First-principles data

PBE0-D3(BJ)/SMD//B3LYP-D4 predicts that the aqueous cleavage of the Zr-O bond of Zr(OH)3-OSi(OH)3 (a cluster model of a silicate of Zr) by F⁻ (3 further explicit waters, etchant at 1 mol/L, a path on which the metal first binds the new group) (remark: this method missed its lab check; the metal has fewer neighbors than in many solids, so may react far more easily than its film; the metal may hold too few waters; ωB97M-V's barriers on metals are below measured ones; forms with a further bridge, which can be much lower, were left out) has a Gibbs energy barrier at 25 °C (largest rise from the reactants or any minimum reached first) of 42.5 kJ/mol and a log10 of the Eyring rate per bond in s⁻¹ (25 °C, 1 mol/L of etchant) of 5.3.